DFT results

one Nb atom replacing one Si atom 4.5 Å under the Si-terminated (111) face of CoSi2
functional: rev-vdW-DF2
signed vertical distance of Nb above the clean slab's top atoms: -4.44 angstrom
Nb offset from the lattice site: 0.10 angstrom
distance from the niobium atom to its nearest cobalt neighbor: 2.38 angstrom
distance from the niobium atom to its nearest silicon neighbor: 2.73 angstrom
Nb Bader charge: 1.12 e
max. host atom displacement: 0.25 angstrom

Ir(111) with one top-layer Ir atom replaced by Nb
functional: rev-vdW-DF2
signed vertical distance of Nb above the clean slab's top atoms: 0.09 angstrom
Nb offset from the lattice site: 0.09 angstrom
distance from the niobium atom to its nearest iridium neighbor: 2.72 angstrom
Nb Bader charge: 1.42 e
max. host atom displacement: 0.05 angstrom